crystal & space group & system & method & remark & result \\
\hline
a single Co adatom on fcc Co(100) & - & - & RPBE & - & nearest-neighbour distance to Co at the saddle point for the most facile hop 2.22 Å; adatom height at the transition state of the easiest hop, relative to the clean surface's outermost atom 1.74 Å; net atomic charge from Bader analysis at the saddle of the easiest hop 0.05 e; abs(m$_s$) of the adatom from Hirshfeld partitioning, saddle point of the lowest-barrier hop 2.15 μ_B \\
an adlayer of C2H4 on Rh(111) & - & 1.01 nm² cell & rev-vdW-DF2 & a forced packing, past saturation & ΔE$_{ads}$ per adsorbate (mean, 7.0 nm^-2, negative = exothermic) -0.78 eV; ΔE$_{ads}$ per adsorbate (mean, 7.9 nm^-2, negative = exothermic) -0.25 eV \\
the reaction MoO2(NH2)Cl* + H* → MoO2(NH2)* + HCl* on Mo/N-terminated β-Mo2N(001) & - & - & optB88-vdW//rev-vdW-DF2 & the same calculation in rev-vdW-DF2 missed its lab check; probably too high; only an estimate, as no saddle converged; the top lies below the separated reactants or products & activation energy relative to the separately adsorbed reactants 2.34 eV \\
Ru(0001) (clean surface) & - & reaction [C11H19O2]* + Ru(EtCp)2 → EtCp* + [C11H19O2]Ru(EtCp)* (Ru(EtCp)2 = bis(ethylcyclopentadienyl)ruthenium) at a full inhibitor layer of 2,2,6,6-tetramethyl-3,5-heptanedione (enol) (bound by Hthd → C11H19O2* + ½ H2; 1.9 per nm²), 1.57 nm² cell & rev-vdW-DF2//r2SCAN+rVV10 & not checked against measurements; from a constrained structure, not a true saddle & E$_{TS}$ relative to the separated reactants 6.13 eV; activation barrier from the adsorbed state 6.68 eV \\
free pair of neutral aluminum and gallium atoms & - & lowest electronic state found, spin-unrestricted & scalar-relativistic r2SCAN & - & total spin squared ⟨S²⟩ at an interatomic distance of 1.8 Å 2.04; total spin squared ⟨S²⟩ at an interatomic distance of 2 Å 2.03; total spin squared ⟨S²⟩ at an interatomic distance of 2.2 Å 2.02 \\
the reaction SiH3I* → SiH3* + I* on Cu(111) & - & - & harmonic transition-state theory on optB88-vdW//rev-vdW-DF2 & the same calculation in rev-vdW-DF2 missed its lab check on barriers & 200 °C forward rate constant, log10(k/s⁻¹) 12.2; 300 °C forward rate constant, log10(k/s⁻¹) 12.3; 400 °C forward rate constant, log10(k/s⁻¹) 12.3; log10(k$_{rev}$/s⁻¹) at 300 °C, per site at unit coverages 2.9; log10 of the reactive sticking probability at 300 °C -0.1 \\
aqueous half-reaction [Co(OH)4(H2O)2]⁻ + e⁻ ⇌ [Co(OH)4]²⁻ + 2 H2O & - & - & r2SCAN-D4/SMD//B3LYP-D4 with 12 explicit outer waters & the method's mean absolute error on like measurements is 0.30 V & standard reduction potential on the SHE scale 0.02 V \\
WC & P-6m2 & H$_{i}$ migration & r²SCAN & not checked against measurements & migration energy E$_m$ along [001] excluding zero-point energy 0.72 eV; ZPE-corrected diffusion barrier along [001] 0.60 eV \\
fluorinated α-Al2O3(0001), with 5.1 terminal F and 5.1 bridging F per nm² & - & recoil ejection of AlF from the surface, kick along the outward normal to the group AlF as a whole, which has 2 Al-O and 1 Al-F bonds to the surface and whose Al lies 1.61 Å below the highest atom, 1.37 nm² cell at 0 K & RPBE on r2SCAN geometries & not checked against measurements & E$_{removal}$ (neutral AlF to infinite separation, unrelaxed) 9.42 eV \\
non-crystalline In–Ga–Zn oxide with [In]:[Ga]:[Zn] = 1:3:6 & - & Zn atom (with a share of the trapped electrons; neighbours O at 1.90, 2.06 and 2.10 Å; nearest metal In at 2.58 Å; 5.87 Å from the defect) at an O vacancy holding one H (charge -1; as H on metal; the missing O was bonded to 1 In, 1 Ga and 1 Zn; nearest metals Ga at 2.1 Å, Zn at 2.3 Å, Zn at 3.1 Å, In at 3.4 Å and Zn at 3.5 Å) & r²SCAN & not checked against measurements; a learned potential made the glass; it may ionize in a larger cell; metals trap two of the electrons, and in HSE06 such forms are almost never as stable as charge +1; without the cell's charged background, about 0.2 eV higher per unit of positive charge; with the core hole its sign may differ & initial-state Zn 1s binding energy relative to the average for zinc in the defect-free film 0.54 eV; change in the atom's initial-state Zn 1s binding energy on introducing the defect -0.07 eV \\
the gas-phase reaction BH2(NCO) → BH2 + NCO & - & - & ωB97M(2)//PBE0-D3(BJ) & not checked against measurements & bond dissociation enthalpy, ΔH_298 578.5 kJ mol⁻¹ \\
gaseous CHF2CHF & - & name: 1,2,2-trifluoroethyl radical & ωB97M-V without VV10//ωB97X-D3(BJ) & - & dipole moment 1.08 D \\
monoclinic HfO$_2$ & - & nitrogen substitutional on oxygen, on the 4e site with 3 Hf + 1 O neighbours at a mean 2.19 Å & DD-RSH-CAM & this method missed its lab check on levels & photoluminescence linewidth at 300 K for recombination of a conduction-band electron with the defect in charge state 0 0.68 eV \\
am-InGaZnO$_4$ & - & O atom (bonded to 1 In and 2 Ga; 3.87 Å from the defect) at interstitial H (charge -1; as a hydroxyl; nearest metals Ga at 2.4 Å, Ga at 2.6 Å, Zn at 2.9 Å, In at 2.9 Å and Zn at 3.0 Å) & r²SCAN & not checked against measurements; a learned potential made the glass; it may ionize in a larger cell; metals trap two of the electrons, and in HSE06 such forms are almost never as stable as charge +1; includes a lasting rearrangement of the glass; without the cell's charged background, about 0.2 eV higher per unit of positive charge; with the core hole its sign may differ & initial-state O 1s binding energy relative to the average for oxygen in the defect-free film 0.05 eV; change in the atom's initial-state O 1s binding energy on introducing the defect -0.58 eV \\
clean TiN(100) surface & - & (1-ethyl-1,4-cyclohexadiene)(ethylbenzene)ruthenium adsorbed on a full inhibitor layer of acetic acid (bound by AcOH → C2H3O2* + ½ H2; 5.6 per nm²), 1.78 nm² cell & optB88-vdW//r2SCAN+rVV10 & not checked against measurements; its electronic state is in doubt & energy of molecular adsorption, with negative values meaning bound -0.75 eV \\
loss of SiH from cyclo[C(CH$_2$CH$_3$)(SiH)CHCHCHCH](a) to give EtCp(a) + SiH(a) on CoSi$_2$ (Si-terminated (111) surface) & - & - & RPBE//rev-vdW-DF2 & the barrier may be too low, as DFT didn't follow the whole path & E$_{TS}$ − E$_{IS}$, with the adsorbed reactant as initial state 0.80 eV \\
OH-terminated amorphous SiO$_2$ (4.1 OH nm⁻²) & - & reaction O-H* + Hf(NMe2)4 → O-Hf(NMe2)3* + HNMe2 (Hf(NMe2)4 = tetrakis(dimethylamido)hafnium) at a full inhibitor layer of bis(dimethylamino)dimethylsilane (bound by SiMe2(NMe2)2 + H* → SiC4H12N* + C2H7N; 2.1 per nm²), 1.45 nm² cell, gas at 10 Pa & transition-state theory on r2SCAN+rVV10 & not checked against measurements; one patch of a glass that a learned potential made; the slab has a lower form; with estimated vibrations & activation energy for reaction out of the adsorbed state from the Arrhenius equation at 250 °C 0.44 eV; log10 A (s⁻¹), reaction from the adsorbed state, 250 °C 11.2; lg(k/s⁻¹) for the reaction starting from the adsorbed state, 250 °C 7.0; log10(k_−1/s⁻¹) for the reverse step at 250 °C 3.4; Arrhenius-form activation energy for release of the gaseous product from the surface at 250 °C 0.41 eV; log10(ν$_{des}$ / s⁻¹) of the gaseous product at 250 °C 15.5 \\
surface reaction Al(N(CH$_3$)$_2$)3(ads) + TaI$_5$(ads) → Al(N(CH$_3$)$_2$)3I(ads) + TaI$_4$(ads) on Al-terminated Al$_3$Ta(110) & - & - & optB88-vdW//rev-vdW-DF2 & this method puts whole depositions too far uphill & reaction energy relative to isolated adsorbed species, without coadsorbate interactions -0.78 eV \\
amorphous Ga-Zn oxide (Ga:Zn = 1:5) & - & Zn atom (bonded to 4 O; 3.09 Å from the defect) at interstitial H (charge -1; as a hydroxyl; nearest metals Ga at 2.4 Å, Zn at 2.5 Å, Zn at 2.5 Å, Zn at 2.6 Å and Zn at 3.0 Å) & r²SCAN & not checked against measurements; a learned potential made the glass; it may ionize in a larger cell; metals trap two of the electrons, and in HSE06 such forms are almost never as stable as charge +1; includes a lasting rearrangement of the glass; without the cell's charged background, about 0.2 eV higher per unit of positive charge; with the core hole its sign may differ & initial-state Zn 1s binding energy relative to the average for zinc in the defect-free film -0.03 eV; change in the atom's initial-state Zn 1s binding energy on introducing the defect 0.39 eV \\
SF$_6$ adsorbate on a fluorinated m-ZrO$_2$(-111) slab, 18.0 F atoms/nm² & - & coverage 0.75 per nm², intact & RPBE-D3//r2SCAN+rVV10 & not checked against measurements; the surface is metastable, as it has a lower form & adsorption energy, negative when adsorption is favourable -0.13 eV \\
Si(001)(2×1)-Cl & - & band of the antisymmetric Si-Cl stretch of Cl bonded to Si (2 modes per cell) at the reacting site after the step SiCl2(g) + Cl* → SiCl3* (at a surface Ge atom next to Si), 2.4 nm² cell & r2SCAN+rVV10 & not checked against measurements; this method's intensities are noisy on Si and Ge, and weak ones by twofold or more; the product may have lower forms & infrared intensity per cell for polarization perpendicular to the surface 25 km/mol \\
gas-phase dissociative electron attachment e⁻ + HfCpMe3 → HfCpMe2⁻ + CH3 & - & - & ωB97M-V//ωB97X-D3(BJ) & not checked against measurements & minimum energy thermochemically required for the reaction at 0 K 3.17 eV \\
gas-phase reaction HfPh(NMe2)3 → Hf(NMe2)3 + Ph & - & - & CCSD(T)//PBE0-D3(BJ) & not checked against measurements & bond dissociation enthalpy, ΔH_298 383.2 kJ mol⁻¹ \\
α-AlF$_3$(01-12) (CN = 5 site) & - & reaction Al(Me2amd)* + 2 F* → Al vacancy + AlF2(Me2amd)(g) (Me2amd = N,N'-dimethylacetamidinate) at a top Al atom (originally bonded to 5 F), 1.92 nm² cell & r2SCAN+rVV10 & not checked against measurements & E$_{des}$ of the etch product 6.27 eV \\
cubic Sc2O3 & Ia-3 & Mg on Sc's site, on the 24d site with 6 O neighbours at a mean 2.12 Å, in the growth that favours it most, with chemical potentials relative to the elements of -4.85 eV for Mg and -8.01 eV for Sc & r2SCAN with HSE06 band edges & not checked against measurements & ΔE$_f$(q = +2) with the Fermi energy at the VBM 1.46 eV; ΔE$_f$(q = +1) with the Fermi energy at the VBM 1.14 eV; ΔE$_f$(q = -1) with the Fermi energy at the VBM 2.90 eV; formation energy with the Fermi level at midgap 0.06 eV \\
reaction [SnCl$_3$(OH)$_3$]²⁻ + Cl⁻ + H⁺ ⇌ [SnCl$_4$(OH)$_2$]²⁻ + H$_2$O in aqueous solution & - & - & LC-ωPBE-D3(BJ)/SMD//B3LYP-D4 with no outer waters and a literature proton hydration energy & not checked against measurements, and ωB97M-V/SMD's mean absolute error on binding constants is 8.1 log units & decimal logarithm of the equilibrium constant K at 25 °C 12.3 \\
aluminum- and titanium-doped Pca2_1 HfO$_2$ with the two dopants on 6.25% and 3.12% of the cation sites respectively and 1.56% of the O sites vacant for charge compensation & - & stress-free, one quasi-random Hf29Al2TiO63 cell, single domain, axis 1 the long one and 3 along the polarization as counted from fluorite & LDA & not checked against measurements & piezoelectric tensor component e$_{33}$ -1.52 C/m²; piezoelectric tensor component e$_{31}$ -1.30 C/m²; piezoelectric tensor component e$_{32}$ -1.67 C/m²; piezoelectric tensor component e$_{15}$ -0.15 C/m²; piezoelectric tensor component e$_{24}$ 0.96 C/m² \\
non-crystalline In–Ga–Zn oxide with [In]:[Ga]:[Zn] = 10:1:1 & - & O atom (of those within 4 Å) whose 1s level changes most at an O vacancy (charge +2) & r2SCAN ΔSCF & not checked against measurements; a learned potential made the glass; without the cell's charged background, about 0.2 eV higher per unit of positive charge; some sites aren't minima in HSE06; some sites include a lasting rearrangement of the glass & mean O 1s core-level binding-energy shift over 16 sites (relative to the O mean in the defect-free film) 0.42 eV; O 1s core-level binding energy shift relative to the O average in the defect-free film (minimum over 16 sites) -0.28 eV; O 1s chemical shift with respect to the average O 1s binding energy in the defect-free film, highest of 16 sites 1.12 eV; average O 1s BE shift for the 3 sites with 3 In and 1 Zn nearest neighbors (vs. the O mean in the defect-free film) 0.43 eV; mean O 1s core-level binding-energy shift over the 6 sites bonded to 4 In (relative to the O mean in the defect-free film) 0.29 eV \\
bare W(110) versus amorphous Si3N4 with 4.3 NH2 and 4.3 NH per nm² & - & initial uptake of tetrakis(tert-butoxo)hafnium after the inhibitor butanal (100 Pa; a full layer wherever it stays), precursor at 10 Pa & transition-state theory on optB88-vdW//r2SCAN+rVV10 (no better than guessing on published processes) & r2SCAN+rVV10 missed its lab check on sticking probabilities; first steps on ideal surfaces, not a film's selectivity; one patch of a glass that a learned potential made; the slab has a lower form; this approach missed its lab check on selectivity; uptake on W(110) may be too high & log10 of the ratio of the uptake rate on W(110) to that on Si$_3$N$_4$ at 150 °C -29.6; log10 of the ratio of the uptake rate on W(110) to that on Si$_3$N$_4$ at 250 °C -25.8; log10 of the ratio of the uptake rate on W(110) to that on Si$_3$N$_4$ at 350 °C -21.9 \\
isolated slab with 3 metal-atom layers built from bulk ferroelectric Pca21 Hf$_{0.5}$Zr$_{0.5}$O$_2$ in the (001) orientation & - & polar axis c, Hf and Zr in alternate planes, with 1 × (F⁻ added on the positive face and O replaced by F on the negative face) per 26 Å² cell & r2SCAN+rVV10 & not checked against measurements & avg. bond length (cation layer no. 1 from the +P surface) 2.064 Å; avg. bond length (cation layer no. 2 from the +P surface) 2.147 Å; avg. bond length (cation layer no. 3 from the +P surface) 2.092 Å \\
non-crystalline In–Ga–Zn oxide with [In]:[Ga]:[Zn] = 1:1:4 & - & Zn atom (bonded to 4 O; 3.82 Å from the defect) at interstitial H (charge -1; as a hydroxyl; nearest metals Zn at 2.2 Å, Zn at 2.4 Å, Zn at 2.4 Å, Ga at 2.6 Å and In at 2.9 Å) & r²SCAN & such values missed their lab check; a learned potential made the glass; it may ionize in a larger cell; metals trap two of the electrons, and in HSE06 such forms are almost never as stable as charge +1; the sign means little, as η is near 1 & electric quadrupole interaction constant C_Q(⁶⁷Zn) 23.7 MHz; quadrupolar asymmetry parameter η$_Q$ 0.94 \\
the fifth transition state in the aqueous cleavage of the Si-O bond of SiF3-OAs(OH)2 (a cluster model of arsenic-doped oxide) by HF2⁻ & - & 3 further explicit waters, etchant at 1 mol/L, associative path; at this point: 3 H transfers & ωB97M-V/SMD//B3LYP-D4 & - & Si-O WBO (bond to leaving group) 0.53; partial charge on the central Si from IAO population analysis 1.96 e; leaving-oxygen IAO charge -0.91 e \\